DFT results

Q: What does DFT (r2SCAN) give for an O atom (bonded to 2 In and 2 Ga; 2.79 Å from the defect) at interstitial H (charge +1; as a hydroxyl; nearest metals Ga at 2.5 Å, Zn at 2.6 Å, Zn at 2.8 Å, In at 2.9 Å and In at 2.9 Å) in amorphous In-Ga-Zn-O (In:Ga:Zn = 2:3:1) (remark: not checked against measurements; a learned potential made the glass; without the cell's charged background, about 0.2 eV higher per unit of positive charge; with the core hole its sign may differ)?
A: The initial-state contribution to the O 1s binding energy shift from the average over O atoms in the defect-free film is 0.29 eV and the defect-induced initial-state shift in the O 1s binding energy of the same atom is 0.05 eV.